DFT results

r2SCAN+rVV10 predicts that wurtzite Ga0.75Sc0.25N alloyed with Lu at 16.7% of the cation sites (zero stress, single Ga28Sc12Lu8N48 SQS, lowest-energy unconstrained switching path found, 48 f.u. reversed) (remark: not checked against measurements) has a switching barrier of 67.3 meV per formula unit.
r2SCAN+rVV10 predicts that wurtzite Zn0.67Mg0.33O alloyed with Be at 16.7% of the cation sites (zero stress, single Zn24Mg16Be8O48 SQS, lowest-energy unconstrained switching path found, 48 f.u. reversed) (remark: not checked against measurements) has a switching barrier of 45.7 meV per formula unit.
r²SCAN predicts that polar orthorhombic ZrO2 (space group 29) with cation-site Gd at 6.25% and compensating O vacancies on 1.56% of the O sublattice ((001) epitaxial film, -1% biaxial strain, alloy modeled by one Zr30Gd2O63 SQS, polarization reversal of 32 formula units along the lowest path found without constraints) (remark: not checked against measurements) has a switching barrier of 19.1 meV per formula unit.
r2SCAN+rVV10 gives wurtzite AlN alloyed with Li and V at 4.17% and 4.17% of the cation sites, respectively (zero stress, single Al44Li2V2N48 SQS, lowest-energy unconstrained switching path found, 48 f.u. reversed) (remark: not checked against measurements) a switching barrier of 83.1 meV per formula unit.
r2SCAN+rVV10 predicts that wurtzite AlN alloyed with La at 8.33% of the cation sites (zero stress, single Al44La4N48 SQS, lowest-energy unconstrained switching path found, 48 f.u. reversed) (remark: not checked against measurements) has a switching barrier of 55.9 meV per formula unit.
PBEsol predicts that polar orthorhombic (Pca21) ZrO2 with 12.5% Ce on the cation sites, the dopants filling adjacent cation planes in turn, normal to the b axis (zero stress, Zr28Ce4O64 supercell, homogeneous switching with the polar and spacer layers exchanging roles) (remark: not checked against measurements) has a switching barrier of 18.8 meV per formula unit, an energy of the reversed state relative to the start, with the dopants left in place of 0.0 meV per formula unit and a spontaneous polarization (half the charge switched along c) of 46.3 μC/cm².
r²SCAN predicts that polar orthorhombic (Pca21) Hf0.5Zr0.5O2 with Mg on 3.12% of the cation sites and compensating vacancies on 1.56% of the O sites ((111) film at +3% biaxial strain, one quasi-random Zr16Hf15MgO63 cell, uniform polarization reversal with oxygen crossing the cation planes, through Pbcm) (remark: not checked against measurements) has a switching barrier of 171.4 meV per formula unit, an energy of the reversed state relative to the start, with the dopants left in place of -5.6 meV per formula unit and a spontaneous polarization (half the charge switched along c) of 76.2 μC/cm².
PBEsol predicts that wurtzite GaN alloyed with Y at 8.33% of the cation sites ((0001) epitaxial film, -2% biaxial strain, alloy modeled by one Ga44Y4N48 SQS, polarization reversal of 48 formula units along the lowest path found without constraints) (remark: not checked against measurements) has a switching barrier of 101.1 meV per formula unit.
PBEsol gives polar orthorhombic (Pca21) ZrO2 with Ni on 3.12% of the cation sites and compensating vacancies on 1.56% of the O sites (stress-free, one quasi-random Zr31NiO63 cell, lowest unconstrained path found for polarization reversal in 32 formula units) (remark: not checked against measurements; its saddle is one of uniform reversal) a switching barrier of 31.8 meV per formula unit.
LDA predicts that polar orthorhombic (Pca21) ZrO2 with Lu on 6.25% of the cation sites and Ta on 6.25% of the cation sites (stress-free, one quasi-random Zr28Lu2Ta2O64 cell, lowest unconstrained path found for polarization reversal in 32 formula units) (remark: not checked against measurements; its saddle is one of uniform reversal) has a switching barrier of 33.7 meV per formula unit.
LDA predicts that polar orthorhombic (Pca21) ZrO2 (biaxial strain +1% in the (001) film plane, domain-wall-free switching through Pbcm with oxygen anions penetrating the cation planes) (remark: not checked against measurements) has a switching barrier of 129.6 meV per formula unit and a spontaneous polarization (half the charge switched along c) of 66.7 μC/cm².
HSE06 on r2SCAN+rVV10 geometries predicts that wurtzite Al0.67Sc0.33N alloyed with La at 2.08% of the cation sites (zero stress, one Al31Sc16LaN48 SQS supercell, coherent switching path through the planar layered-hexagonal structure) (remark: not checked against measurements) has a switching barrier of 105.2 meV per formula unit.
LDA gives polar orthorhombic HfO2 (space group 29) with cation-site Ca at 3.12% and compensating O vacancies on 1.56% of the O sublattice ((001) epitaxial film, +1% biaxial strain, alloy modeled by one Hf31CaO63 SQS, polarization reversal of 32 formula units along the lowest path found without constraints) (remark: not checked against measurements; the path passes a structure below both polar states) a switching barrier of 34.1 meV per formula unit.
LDA gives wurtzite Al0.75Sc0.25N alloyed with B at 12.5% of the cation sites (zero stress, one Al30Sc12B6N48 SQS supercell, coherent switching path through the planar layered-hexagonal structure) (remark: not checked against measurements) a switching barrier of 148.5 meV per formula unit and an energy of the reversed state relative to the start, with the dopants left in place of 11.6 meV per formula unit.
r2SCAN+rVV10 predicts that wurtzite Al0.67Sc0.33N alloyed with B at 16.7% of the cation sites ((0001) epitaxial film, -2% biaxial strain, alloy modeled by one Al24Sc16B8N48 SQS, polarization reversal of 48 formula units along the lowest path found without constraints) (remark: not checked against measurements) has a switching barrier of 55.8 meV per formula unit.
LDA predicts that wurtzite GaN alloyed with Mg and Si at 8.33% and 8.33% of the cation sites, respectively (zero stress, single Ga40Mg4Si4N48 SQS, lowest-energy unconstrained switching path found, 48 f.u. reversed) (remark: not checked against measurements) has a switching barrier of 106.7 meV per formula unit.
PBEsol gives polar orthorhombic ZrO2 (space group 29) with cation-site Mg at 3.12% and compensating O vacancies on 1.56% of the O sublattice ((111) epitaxial film, +3% biaxial strain, alloy modeled by one Zr31MgO63 SQS, polarization reversal of 32 formula units along the lowest path found without constraints) (remark: not checked against measurements; the polar phase is strongly distorted) a switching barrier of 13.1 meV per formula unit.
HSE06 on r2SCAN+rVV10 geometries gives polar o-ZrO2 co-doped on the cation sublattice with Y (6.25%) and Nb (6.25%) (σ = 0, one Zr28Y2Nb2O64 SQS supercell, coherent polarization reversal with polar/spacer layer exchange) (remark: not checked against measurements) a switching barrier of 31.0 meV per formula unit.
HSE06 on r2SCAN+rVV10 geometries predicts that wurtzite Al0.83Sc0.17N alloyed with La at 8.33% of the cation sites (zero stress, one Al36Sc8La4N48 SQS supercell, coherent switching path through the planar layered-hexagonal structure) (remark: not checked against measurements) has a switching barrier of 205.4 meV per formula unit.
HSE06 on r2SCAN+rVV10 geometries gives wurtzite AlN alloyed with Mg and Hf at 12.5% and 12.5% of the cation sites, respectively (zero stress, single Al36Mg6Hf6N48 SQS, lowest-energy unconstrained switching path found, 48 f.u. reversed) (remark: not checked against measurements) a switching barrier of 62.6 meV per formula unit.
HSE06 on r2SCAN+rVV10 geometries predicts that wurtzite GaN alloyed with Mg and Ta at 33.3% and 16.7% of the cation sites, respectively (zero stress, single Ga24Mg16Ta8N48 SQS, lowest-energy unconstrained switching path found, 48 f.u. reversed) (remark: not checked against measurements) has a switching barrier of 44.5 meV per formula unit.
r²SCAN gives polar orthorhombic HfO2 (space group 29) with cation-site Mg at 3.12% and compensating O vacancies on 1.56% of the O sublattice ((001) film, -2% biaxial strain, Hf31MgO63 SQS cell, homogeneous polarization switching via the tetragonal phase) (remark: not checked against measurements) a switching barrier of 71.5 meV per formula unit, an energy of the reversed state relative to the start, with the dopants left in place of 11.5 meV per formula unit and a spontaneous polarization (half the charge switched along c) of 54.6 μC/cm².
LDA predicts that polar o-HfO2 co-doped on the cation sublattice with Y (6.25%) and Ta (6.25%) (cell relaxed to zero stress, single Hf28Y2Ta2O64 SQS, all units switched together via the tetragonal structure) (remark: not checked against measurements) has a switching barrier of 64.3 meV per formula unit, an energy of the reversed state relative to the start, with the dopants left in place of -3.4 meV per formula unit and a spontaneous polarization (half the charge switched along c) of 56.3 μC/cm².
r2SCAN+rVV10 gives wurtzite Al0.67Sc0.33N alloyed with Y at 8.33% of the cation sites ((0001) epitaxial film, +1% biaxial strain, alloy modeled by one Al28Sc16Y4N48 SQS, polarization reversal of 48 formula units along the lowest path found without constraints) (remark: not checked against measurements) a switching barrier of 53.7 meV per formula unit.